DFT results

TaMnBa2O6 (Fm-3m) was studied in r²SCAN, where its volume equals 13.3 Å³/atom.
Within PBEsol+DMFT, La4Ni8AgPdSb6 (I-42m) is found to have a largest lasting moment of a d shell in the paramagnet of 0.084 μB, a largest instantaneous moment of a d shell of 0.965 μB and a mass enhancement of the quasiparticles of 1.284.
Zr6CBi (R-3) was studied in r2SCAN+SOC, where its density of states within about 0.2 eV of the Fermi level equals 0.482 states/eV per atom.
Within rVV10, C10H7Cl2NO3S (P-1) is found to have a mean electron effective mass of 5.69 m_e.
Within PET-OMat-S (machine-learned potential), Ba4Zn6TlSiSn8 (I-42m) is found to have a bulk modulus of 40 GPa.
Within optB88-vdW, In2PSb (P-4m2) (external pressure of 1.5 GPa) (remark: doubtful) is found to have a density of states within about 0.2 eV of the Fermi level of 0.395 states/eV per atom.
Within r2SCAN0, CH7N7O4 (Pc) (+1.2% biaxial strain in the (001) plane) is found to have a computed band gap of 4.78 eV.
Within LDA, CBr2Te4 (Pna2_1) (remark: doubtful: it includes the strain energy of another functional's geometry) is found to have a formation energy of 0.13 eV/atom.